Formula	Case	Method	Remark	Result
C2H6 on bare low-quartz SiO2(0001) with siloxane bridges	coverage 0.70 per nm², intact	r2SCAN+rVV10	-	nearest nonbonded approach of adsorbate H to surface O 2.65 Å; largest change in C-H bond length on adsorption 0.001 Å; largest C-C bond length change upon adsorption 0.001 Å
gaseous ZnH(NH2)	name: amidohydridozinc	CCSD(T)//ωB97X-D3(BJ)	not checked against measurements	vertical ionization potential 9.26 eV; adiabatic IP 8.98 eV
amorphous InGaZnO4	O atom (bonded to 1 In, 1 Ga and 1 Zn; 2.75 Å from the defect) at an O vacancy holding one H (charge -1; as H on metal; the missing O was bonded to 1 Ga and 2 Zn; nearest metals Zn at 1.9 Å, Ga at 2.0 Å, Zn at 2.1 Å, Ga at 2.6 Å and Zn at 2.9 Å)	r2SCAN	not checked against measurements; a learned potential made the glass; metals trap two of the electrons, and in HSE06 such forms are almost never as stable as charge +1; includes a lasting rearrangement of the glass; without the cell's charged background, about 0.2 eV higher per unit of positive charge; with the core hole its sign may differ	initial-state contribution to the O 1s binding energy shift from the average over O atoms in the defect-free film -0.10 eV; initial-state oxygen 1s core-electron binding energy minus that of the same atom without the defect 0.17 eV
amorphous HfO2 surface bearing 6.7 OH groups per nm²	trimethylaluminium adsorbed, 1.19 nm² cell	r2SCAN+rVV10	not checked against measurements; one patch of a glass that a learned potential made	molecular adsorption energy (negative if bound) -1.72 eV